WMoS4 (space group P-6m2), Nb substituting for W, 1 in 4; PBE+D3(BJ); energy of substitution: -0.68 eV
indium aluminum oxide InAlO3 (space group R32), Pb at the In position, substitution level 1/8; vdW-DF-cx (remark: doubtful: it includes the strain energy of another functional's geometry); energy of substitution: 2.70 eV
indium aluminum nitride InAlN2 (space group I-42d), Hg at the Al position, substitution level 1/10; TPSS (remark: doubtful: it includes the strain energy of another functional's geometry); energy of substitution: 7.05 eV
GeSi5N8 (space group I-4), C substituting for N (next to 1 Ge and 2 Si), 1 in 16; PBE+D3(BJ) (remark: doubtful: it includes the strain energy of another functional's geometry); energy of substitution: 2.85 eV
yttrium niobium oxide YNbO4 (space group P2/c), W at the Nb position, substitution level 1/4; DFT-LDA (remark: doubtful: it includes the strain energy of another functional's geometry); energy of substitution: 2.62 eV
fcc Cu, Mn substitutional, substitution level 1/27; MACE-MPA-0 (machine-learned potential); energy of substitution: 0.30 eV
InGaAs2 (space group P3m1), Zn substituting for Ga, under -1.5% of biaxial strain in the (0001) plane, 1 in 9; PET-MAD-S 1.6 (machine-learned potential); energy of substitution: 0.43 eV
GeSi5 (space group P-1), As at the Ge position, substitution level 1/4; optB88-vdW; energy of substitution: 0.54 eV
strontium zirconium tin oxide Sr2ZrSnO6 (space group I4/m), Pb at the Sr position, substitution level 1/6; DFT (PBEsol); energy of substitution: 4.22 eV
GaAlNAs (space group P3m1), Si substituting for Ga (4-fold site), 1 in 8; DFT (PBEsol); energy of substitution: 0.48 eV
tantalum tungsten silicide TaW2Si6 (space group C2/m), vanadium at the Ta position, substitution level 1/5; r2SCAN+D3(BJ)-ATM; energy of substitution: -0.01 eV
cobalt nickel silicide CoNi3Si4 (space group Pm), Al at the Si position (site 3 of 4), substitution level 1/16; DFT (PBEsol); energy of substitution: 0.28 eV
Bi2Ti4O11 (space group C2/m), Pb substituting for Bi, 1 in 4; DFT-LDA (remark: doubtful: it includes the strain energy of another functional's geometry); energy of substitution: 1.13 eV
NbSiC2 (space group P3m1), Sc at the Nb position (site 2 of 2), substitution level 1/8; PET-OMat-S (machine-learned potential); energy of substitution: -0.50 eV
PbSiGe2 (space group P-4m2), Bi at the Ge position, substitution level 1/16; r2SCAN meta-GGA (remark: doubtful: it includes the strain energy of another functional's geometry); energy of substitution: 0.83 eV
gahnite (ZnAl2O4), Ge at the Al position, substitution level 1/8; rev-vdW-DF2 (remark: doubtful: it includes the strain energy of another functional's geometry); energy of substitution: 5.98 eV
zinc-blende BP (space group F-43m), Ge substituting for P, 1 in 27; DFT (PBEsol) (remark: doubtful); energy of substitution: 2.21 eV
GeSi3 (space group C2/m), Al at the Ge position, substitution level 1/8; PET-OMAD-S (machine-learned potential); energy of substitution: 0.46 eV
defect chalcopyrite HgGa2S4 (space group I-4), In at the Hg position, substitution level 1/5; r2SCAN meta-GGA; energy of substitution: 0.11 eV
In4Sb3As (space group P-43m), Hg substituting for In, 1 in 16; DFT (PBE); energy of substitution: 0.70 eV
indium gallium aluminum nitride InGa3Al2N6 (space group Pm), Sc at the Al position (site 2 of 2), substitution level 1/4; PET-MAD-S 1.6+D3(BJ) (machine-learned potential); energy of substitution: -0.20 eV
Remeika phase La3Co4Sn13, Al at the Sn position (12-fold site), substitution level 1/26; DFT (PBEsol); energy of substitution: 0.42 eV
V6SiAs (space group Pm-3), Ge at the As position, substitution level 1/4; r2SCAN meta-GGA; energy of substitution: 0.65 eV
spinel CdGa2O4, Al at the Ga position, substitution level 1/8; PET-OMat-S (machine-learned potential); energy of substitution: -2.78 eV
rhombohedral LiNbO3 (space group R3c), Na at the Li position, substitution level 1/8; SevenNet-0 (machine-learned potential); energy of substitution: 0.58 eV
In6Ga2PAs7 (space group Pm), Mg substituting for Ga (next to 3 As and 1 P), 1 in 4; DFT-LDA (remark: doubtful: it includes the strain energy of another functional's geometry); energy of substitution: 0.17 eV
yttrium ruthenium silicide YRu2Si2 (space group I4/mmm), Ge at the Si position, substitution level 1/10; r2SCAN meta-GGA; energy of substitution: 0.62 eV
A15 Nb3In, Cd at the In position, substitution level 1/8; PET-OMAD-S (machine-learned potential); energy of substitution: 0.66 eV
NbWC (space group P4/nmm), Zr substituting for Nb, 1 in 8; SCAN (remark: doubtful: it includes the strain energy of another functional's geometry); energy of substitution: -1.18 eV
tantalum niobium tungsten carbide TaNbW2C4 (space group P3m1), Bi at the Nb position, substitution level 1/4; AM05 (remark: doubtful: it includes the strain energy of another functional's geometry); energy of substitution: 7.54 eV
Ga4TeSe2S (space group P3m1), Si at the Ga position (site 1 of 4), substitution level 1/16; PBE+D3(BJ); energy of substitution: 1.29 eV
GeSb2Te4 (space group R-3m), Ga at the Ge position, substitution level 1/4; DFT (PBEsol); energy of substitution: -0.26 eV